Simulation summary

the Si diffusion step along Si⁰–Si²⁺–O in SiO₂/Si(110) interface model D (entry 25, d(Si–Si) = 2.35 Å, ∠Si–O–Si = 134°) was studied in HSE06, where its defect formation energy E_form, taking the atom in crystalline silicon as the reference equals 2.59 eV, its ΔE of the hop equals 0.950 eV and its diffusion barrier equals 1.23 eV.